formula	symmetry	case	theory	remark	ΔE$_{f}$ [eV atom⁻¹]
BiSbSeTe$_{2}$	R3m	sheet, 1-layer	PET-MAD-S 1.6+D3(BJ) (machine-learned potential)	-	-0.22
TiSnSi$_{8}$C$_{10}$	R3m	-	DFT (PBE)	-	-0.04
MoSeTe	R3m	-	MACE-MPA-0+D3(BJ) (machine-learned potential)	-	-0.47
KSbS$_{2}$	C2/c	-	DFT (PBEsol)	-	-0.74
Hf$_{2}$ZrSSe$_{5}$	Cm	sheet, 1-layer	PET-OMAD-S+D3(BJ) (machine-learned potential)	-	-1.20
MgLa$_{2}$TiO$_{6}$	P2$_{1}$/c	-	DFT-LDA	doubtful: it includes the strain energy of another functional's geometry	-3.54
nickel monophosphide	Pbca	-	WC	doubtful: it includes the strain energy of another functional's geometry	-0.49
Sr$_{4}$AlGa$_{3}$Si$_{4}$H$_{4}$	P3m1	-	revPBE	doubtful: it includes the strain energy of another functional's geometry	-0.36
CdMgZn$_{4}$Se$_{6}$	P3m1	-	SevenNet-0 (machine-learned potential)	-	-0.78
Mn$_{3}$Fe$_{3}$Ge$_{2}$	Amm2	-	DFT-LDA	doubtful: it includes the strain energy of another functional's geometry	-0.05
SnGeSi$_{4}$	C222$_{1}$	-	DFT (PBE)	doubtful: it includes the strain energy of another functional's geometry	0.09
ordered MoS$_{0.75}$Te$_{1.25}$	Pm	-	SevenNet-l3i5 (machine-learned potential)	doubtful: it includes the strain energy of another functional's geometry	-0.37
Al$_{2}$B$_{2}$P$_{3}$N	Fmm2	-	PET-OMat-S (machine-learned potential)	-	-0.32
Mg$_{2}$Ir$_{5}$NiB$_{2}$	P4/mbm	-	r²SCAN+rVV10	doubtful: it includes the strain energy of another functional's geometry	-0.40
Ta$_{2}$Nb$_{2}$C$_{3}$N	P3m1	-	TPSS	doubtful: it includes the strain energy of another functional's geometry	-0.75
ordered GeSe$_{0.75}$S$_{0.25}$	R3m	-	DFT-LDA	doubtful: it includes the strain energy of another functional's geometry	-0.25
Fe$_{3}$NiSb$_{7}$As	Pm	-	AM05	doubtful: it includes the strain energy of another functional's geometry	-0.13
Hf$_{4}$Tl$_{3}$	P6/mmm	-	DFT (PBEsol)	-	0.06
Nb$_{3}$B$_{2}$	P4/mbm	-	DFT (PBEsol)	doubtful: it includes the strain energy of another functional's geometry	-0.68
HfTiSi4	F222	-	DFT (PBE)	doubtful: it includes the strain energy of another functional's geometry	-0.50
In$_{3}$Ga$_{3}$As$_{2}$P$_{4}$	Cm	-	DFT (PBE)	doubtful: it includes the strain energy of another functional's geometry	-0.28
MoTiPdS₆	Cm	-	optB88-vdW	doubtful: it includes the strain energy of another functional's geometry	-0.92
Au$_{2}$CuSn$_{3}$	P$\bar{3}$m1	-	r2SCAN meta-GGA	doubtful: it includes the strain energy of another functional's geometry	-0.10
BaNi2As2	C2/m	-	SevenNet-l3i5 (machine-learned potential)	-	-0.70